Simulation summary

According to PBEsol, BCuS₂ (No. 122) (+1% equibiaxial strain in (001), other strain components zero) (remark: doubtful) has a mean in-plane stress, positive in tension of 2.716 GPa.
At the r2SCAN level, La-123 (La-123) (+3% equibiaxial strain in (001), other strain components zero) shows a mean in-plane stress, positive in tension of 8.529 GPa.
According to r2SCAN, O₈Sc₂TaV (No. 82) (-1.5% equibiaxial strain in (001)) has a mean in-plane stress, positive in tension of -6.613 GPa.
At the PBE level, ordered W₀.₅Mo₀.₅O₃ (No. 99) (+2.4% equibiaxial strain in (001)) shows a mean in-plane stress, positive in tension of 9.359 GPa.
At the PBE level, In₃O₆Sc (No. 146) (-3% equibiaxial strain in (0001), other strain components zero) shows a mean in-plane stress, positive in tension of -13.89 GPa.
According to PBEsol, Hf₃Nb₂O₁₀ (No. 139) (+2.4% equibiaxial strain in (001), other strain components zero) has a mean in-plane stress, positive in tension of 15.02 GPa.
At the r²SCAN+rVV10 level, Ge2Ga2Te5 (P-3m1) (+1.2% biaxial strain in the (0001) plane) shows a mean in-plane stress, positive in tension of 1.098 GPa.
According to PBEsol, ordered Cd₀.₇₅Hg₀.₂₅Te (No. 8) (+2% equibiaxial strain in (100), other strain components zero) has a mean in-plane stress, positive in tension of 1.742 GPa.
At the PBEsol level, I₂K₂Na₂O (No. 139) (+2.4% equibiaxial strain in (001)) shows a mean in-plane stress, positive in tension of 0.650 GPa.
According to PBEsol, BrInO₃Sn (No. 47) (+2.4% equibiaxial strain in (001)) has a mean in-plane stress, positive in tension of 6.184 GPa.
At the PBE level, ScGaO3 (R3c) (+2% biaxial strain in the (0001) plane, other dimensions held) shows a mean in-plane stress, positive in tension of 8.268 GPa.
According to PBE, CuILi₂S₃Te (No. 8) (+2% equibiaxial strain in (010), other strain components zero) (remark: doubtful) has a mean in-plane stress, positive in tension of 1.048 GPa.
At the PBE level, alpha-silicon nitride (-2.25% equibiaxial strain in (0001), other strain components zero) shows a mean in-plane stress, positive in tension of -12.98 GPa.
At the PBEsol level, Ba₂S₆TiV (No. 164) (+2.25% equibiaxial strain in (0001), other strain components zero) shows a mean in-plane stress, positive in tension of 2.514 GPa.
According to PBE, Bi₄CdO₁₂Zn (No. 6) (+1.6% equibiaxial strain in (100), other strain components zero) has a mean in-plane stress, positive in tension of 2.848 GPa.
At the PBEsol level, ordered Sn₀.₂₅Ge₀.₆₂₅Si₀.₁₂₅ (No. 156) (-2.4% equibiaxial strain in (0001)) shows a mean in-plane stress, positive in tension of -3.649 GPa.